First-principles data

We ran r2SCAN on orthorhombic zirconium platinum germanide ZrPtGe in Pnma and found that its ρλ product along the least favorable axis is 228 ×10⁻¹⁶ Ω m².

We ran r2SCAN on AgMg2AlS4 in I-42m and found that its m_h (∥ ab) is 1.9 m_0 and its hole effective mass along the c axis is 5.5 m_0.

When monoclinic calcium tin telluride Ca3Sn4Te8 in C2/m is calculated with HSE06, the theoretical band gap with SOC is 0.00 eV.

We ran r2SCAN on tetragonal intermetallic Mg3AgGa12 in P4/mmm and found that its number of 4d electrons per silver atom in filled states is 9.7, its DOS-weighted average of E − E_F over occupied Ag 4d states is -5.37 eV, its number of 4s electrons per gallium atom in filled states is 1.3, its DOS-weighted average of E − E_F over occupied Ga 4s states is -5.60 eV, its number of 4p electrons per gallium atom in filled states is 2.1 and its DOS-weighted average of E − E_F over occupied Ga 4p states is -4.00 eV.

When orthorhombic intermetallic Ca2PdGa3 in Fmmm is calculated with r2SCAN, the electric field gradient (EFG) V_zz at palladium nuclei is 12.3 ×10²¹ V/m², the palladium electric field gradient (EFG) asymmetry parameter is 0.00, the modulus of the palladium nuclear quadrupole coupling e²Qq/h is 196 MHz and the highest pure quadrupole resonance frequency of palladium is 58.7 MHz.

We ran r2SCAN on tetragonal intermetallic La2RhCu3Sn4 in P-4m2 and found that its density of states at the Fermi level is 0.46 per eV per atom.

We ran r2SCAN on orthorhombic yttrium cobalt silicide YCoSi2 in Cmcm and found that its mean atomic volume is 16.1 Å³/atom.

When Ac5O4(SeO3)2Cl3 in C2/m is calculated with r2SCAN, the d_NN(Se–O) is 1.68 Å, the d_NN(Ac–O) is 2.47 Å, the d_NN(Cl–O) is 3.17 Å and the d_NN(Ac–Cl) is 3.18 Å.